Simulation summary

PBE0@PBE gives a CaZnF4(010) slab (No. 65) (14.1 Å film) a computed E_g (direct) of 7.678 eV.

LDA gives GeBi2Te4 (No. 160) (remark: doubtful) a CBM effective mass of 0.12 m_0.

GGA-PBEsol predicts that Vac_{Ge}^{×} in SnGeSi4 (No. 2) (36-atom cell, from the pure elements) has a defect formation energy of 2.7 eV.

r²SCAN gives P_{O} (next to 2 Al and 2 Sc) in scandium orthoaluminate (No. 155) (1 in 24) (remark: doubtful: it includes the strain energy of another functional's geometry) a substitution energy of 9.9 eV.

GGA-PBE gives Ni_{Pt} (next to 2 Li and 10 Pt) in LiPt7 (No. 225) (1 in 28) an a of 7.825 Å, an average of the 12 shortest interatomic distances from the doping site of 2.737 Å and a lattice volume change on a per-atom basis of -0.875 %.

GGA-PBEsol gives a TaNbP2(100) slab (No. 44) (6.6 Å film) an E_vac − E_F of 4.7 eV.

GGA-PBEsol predicts that an isolated sheet of WMoO6 (No. 26) (2 layers) (remark: doubtful) has an electron affinity of 8.4 eV.

PBEsol+D3(BJ) gives a sheet of MgHgI4 (P21/m) (2 layers) an IP of 6.2 eV.

GGA-PBEsol gives a VReSi4(100) slab (No. 12) (7.7 Å film) an E_vac − E_F of 4.5 eV.

GGA-PBE gives a Ga2Al3P2As3(100) slab (No. 44) (8.0 Å film) an electron affinity of 4.1 eV.

LDA gives Ag3Li2Cd (No. 164) (remark: doubtful) an enthalpy of mixing ΔH_mix from the Pm-3m end members AgCd and AgLi of -31.17 meV/atom.

GGA-PBE gives Vac_{O}^{×} (site 3 of 5) in silicon dioxide (No. 5) (24-atom cell, Si-rich) (remark: doubtful: it includes the strain energy of another functional's geometry) a defect formation energy of 1.2 eV.